r2SCAN run on HfSiO4 (space group I41/amd), Cu on Hf's site, net spin 4 μB at charge +1 and 3 μB at charge 0 (remark: the same atoms are lower as another defect; the spin is unsure; one charge would lose its carrier to a band; such energies were too low in their lab check) finished: vertical optical emission energy, conduction band to defect, charge +1 before capture = 5.73 eV, E_opt (vertical), hole photoionization to the valence band from charge +1 = 0.27 eV
LDA on r²SCAN+rVV10 geometries run on the 180° domain wall on (010) in polar orthorhombic (Pca21) HfO2, with the tetragonal pattern kept and the polar layers in register, at -2% biaxial strain across the polar axis (remark: not checked against measurements; may be far too low, as this method favours a form midway through the step) finished: rigid-wall hopping barrier for one step, O staying in its cation tetrahedron = 22.4 mJ/m²
RPBE//rev-vdW-DF2 run on the reaction Ir(PF3)* → Ir* + PF3* on Si-terminated IrSi(011) (axes b < a < c) precovered with 10.2 P per nm², 1.57 nm² cell (remark: the surface itself rearranges; the layer rearranges into a higher form than its reference, and a lower one may exist; an adsorbed state may be short-lived; the top lies below the separated reactants or products) finished: reverse barrier height, E_b,rev, from products at infinite separation on the surface = -0.19 eV
PBEsol ΔSCF on r²SCAN+rVV10 geometries run on SiO₂(101) (α-cristobalite, single SiOH: 4.9 nm⁻²), C atom (in a molecule with no bond to the surface; bonded to 3 H and C; one of 3 alike) of intact adsorbed PEt3, 0.61 nm⁻² coverage (remark: its lab check passed, but had no case like this) finished: C 1s binding energy (referenced to the vacuum level of the adsorbate-free surface, calibrated to one measured line) = 290.31 eV
RPBE on r²SCAN geometries run on MoSi₂ (space group I4/mmm), Bi diffusion by exchange with a vacancy, substituting for Si, as a complex with a vacant Si site (remark: the same calculation in r2SCAN missed its lab check; may not be converged with the cell's size) finished: activation energy for diffusion with a frozen-in vacancy concentration = -0.12 eV
HSE06 on r²SCAN geometries run on am-Ga₂O₃, O atom (bonded to 2 Ga at 1.78 to 1.83 Å), no defects, quench #7 (remark: such values missed their lab check; a learned potential made the glass) finished: nuclear quadrupole coupling constant C_Q of ¹⁷O = 5.21 MHz
PBEsol on HSE06 geometries run on MgO (space group Fm-3m), Li on Mg's site next to Ti on Mg's site, charge 0, spin 1/2, about Cs symmetry, nucleus: Mg with 6 O at 2.07 to 2.13 Å, 2.96 Å from the atom with the most spin, mean of 2 alike finished: ²⁵Mg NQCC = -1.18 MHz, spin-up minus spin-down electron count in the atom's Voronoi cell = 0.005 electrons
HSE06 run on V_O near the GeO₂/Ge(110) interface, layer: amorphous GeO₂, distance from interface 1: 5.2 Å, bonded atoms: 2 Ge (remark: one site in one model; one charge is only metastable; this method missed its lab check; includes rebonding) finished: 1D configuration coordinate offset ΔQ, charge states +1/0 = 16.4 amu^½ Å
r²SCAN on HSE06 geometries run on AlN, Be_Al–Be_Al center, charge -1, spin 1/2, about Cs symmetry, nucleus: Al with 4 N at 1.87 to 1.91 Å, 1.88 Å from the atom with the most spin, mean of 2 alike finished: ²⁷Al quadrupolar coupling constant = 4.27 MHz, spin-up minus spin-down electron count in the atom's Voronoi cell = -0.001 electrons
r²SCAN+rVV10//rev-vdW-DF2 run on CuI on the θ-CuAl₂(101) surface terminated by Al and Cu (remark: the same calculation in rev-vdW-DF2 missed its lab check) finished: adsorption energy (negative values indicate binding) = -3.84 eV, formation energy relative to Cu(s), HI(g) and H₂(g) = -1.83 eV
ωB97M-V//ωB97X-D3(BJ) run on exit-channel complex of the gas-phase ReCl₅ + SiH₂I₂ → ReCl₄I + SiH₂ClI ligand exchange, in the S = 1 spin state (remark: not checked against measurements; strong spin-orbit coupling is left out) finished: relative enthalpy at 298 K (vs. separated reactants) = -40.3 kJ/mol
HSE06 run on zinc-blende BP (space group F-43m), Er on B's site finished: maximum stable charge state, q_max = 1 e, lowest value of q among the stable charge states = 0.00 e
r2SCAN run on NiAl (space group Pm3̄m), I at a vacancy trap on the Ni sublattice, I with 8 Al and 6 Ni neighbors finished: minimum I-Al distance = 2.71 angstrom, minimum I-Ni distance = 2.90 angstrom, off-center displacement of I from the vacancy at the nearest ideal Ni site = 0.00 angstrom
r²SCAN molecular dynamics run on bare Mo(110), one impact of a neutral 25 eV Cl atom, incident along the normal, aimed at a point 0.1 Å from the highest Mo atom, on a line that passes 0.10 Å from Mo at the top and 1.47 Å from Mo 2.1 Å below the top, slab at 0 K, depths below the host's highest atom, negative above it (remark: one trajectory, not a mean) finished: slab kinetic energy at 0.7 fs = 0.00 eV, slab kinetic energy at 5.9 fs = 0.00 eV, slab kinetic energy at 11 fs = 0.01 eV, slab kinetic energy at 16.2 fs = 0.17 eV, slab kinetic energy at 20.4 fs = 5.88 eV, slab kinetic energy at 28.6 fs = 18.56 eV
r2SCAN run on Ti incorporated on the Si sublattice where Si-terminated CoSi₂(111) meets Ru(0001) in a coincidence lattice, occupying the Si lattice site 1.0 Å from the boundary plane, 0.86 nm² of interface per impurity atom, 7:13 surface cell coincidence, in-plane misorientation 5.2°, Ru slab strained by 2% and 2% (remark: not checked against measurements; an idealized interface, with no sites tried inside the Ru) finished: segregation energy relative to a substitutional site in bulk CoSi₂ (negative = favorable segregation) = 0.61 eV
transition-state theory with Eckart tunneling on PBE0-D3(BJ)//ωB97X-D3(BJ) (ωB97X-V for some structures) run on gas-phase reaction MoO2Br2 + Si(OH)3(Si(OH)3) → MoO2(Si(OH)3)Br + SiBr(OH)3, second reactant: a molecular model of an oxygen vacancy, which is an Si-Si bond; surface modeled: silica (remark: not checked against measurements; another of the model's groups binds in the highest saddle, which may lie too low; a far lower saddle may exist; another path may be far faster) finished: log10 rate constant (cm3 molecule-1 s-1, 100 °C, high-P limit) = -29.5, log10 rate constant (cm3 molecule-1 s-1, 200 °C, high-P limit) = -26.9, log10 rate constant (cm3 molecule-1 s-1, 300 °C, high-P limit) = -25.2, log10 rate constant (cm3 molecule-1 s-1, 400 °C, high-P limit) = -24.0
r2SCAN run on p(2×2)-reconstructed Si(100) slab (initially adsorbate-free, tilted dimers) with Br added at a surface density of 8.5 nm⁻², recoil ejection of Br from the surface, outermost Br atom with 1 Br-Si bond to the surface, recoil along the outward surface normal, 1.18 nm² cell, 0 K (remark: this method missed its lab check on differences between elements' cohesive energies) finished: ΔE for removal of neutral Br to infinity (all atoms frozen) = 3.56 eV
HSE06 (relaxed in HSE06) run on low-density amorphous InGaZnO₄ (mass density 5.24 g/cm³) containing an H_i defect, sample size 29 (sites that can act as electron traps), Fermi level at E_C (remark: a learned potential made the glass) finished: site fraction with stable q = -1 = 3 %
r²SCAN+rVV10 run on rearranged hydroxylated hexagonal La₂O₃(0001) surface with OH groups, after substitution of Br for 10.0 OH per nm², removal of one surface atom as LaBr3(g), surface unit cell of 1.20 nm² (remark: not checked against measurements; a rebuilt layer, which a real surface needn't reach; an upper bound) finished: removal energy at the easiest site found, with any ligands taken from the surface = 6.14 eV
RPBE on r²SCAN+rVV10 geometries run on short-circuited Ir(111)/wurtzite Al₀.₆₇Sc₀.₃₃N(0001)/Ir(111) capacitor, 8 cation planes thick, ordered alloy with zigzag chains of the rarer cation, fcc Ir strained to fit the film, abrupt single-domain model, polarized from bottom to top, with one N moved from the film's outermost layer into the electrode at the top interface, one per 55 Å², neutral cell (remark: not checked against measurements) finished: energy to remove that N from the film and insert it into the electrode = 3.19 eV
DD-r²SCAN run on zinc-blende SiGe, B_Si–V_Si center, chemically ordered alloy, total spin moment of 1 μ_B in the -2 charge state and 0 μ_B in the -3 charge state (remark: the spin is unsure; the same atoms are lower as another defect; a lower electronic state was found; the pair isn't bound at some charges; such values missed their lab check) finished: emission FWHM at 0 K for hole capture in charge state -3 = 0.10 eV
r2SCAN run on ZrN (space group Fm3̄m), point defect Cd_N finished: QTAIM atomic charge q(Cd) = -1.28 e, magnetic moment on the Cd atom = 0 Bohr magnetons, relaxation volume ΔV_rel = 19.0 Å^3, minimum Cd-Zr distance = 2.54 angstrom, minimum Cd-N distance = 3.29 angstrom
LAK with a full core hole on r²SCAN geometries run on amorphous In-Zn-O with In:Zn = 1:2, mean spectrum of 8 random O atoms, quenched structure 2, no defects, broadening of 1 eV, energy axis shifted so the ZnO peak matches experiment (remark: such values missed their lab check; a learned potential made the glass) finished: photon energy at which the O K-edge absorption cross section first reaches 0.25 Mb = 531.76 eV, O K-edge XAS centroid (528–548 eV) = 538.38 eV, E_peak (O K-edge XAS, peak 1 of 2) = 533.7 eV, hν at the 2nd of 2 O K-edge absorption maxima = 537.3 eV
RPBE//r²SCAN+rVV10 run on GaF3(01-12) at its sixfold site, reaction Ga(acac)* + F* + Sn(acac)2(g) → Ga(acac)2* + SnF(acac)(g) at a top Ga atom (originally bonded to 6 F), 2.01 nm² cell (remark: not checked against measurements; a state may be metastable) finished: reaction energy of ligand uptake = 0.78 eV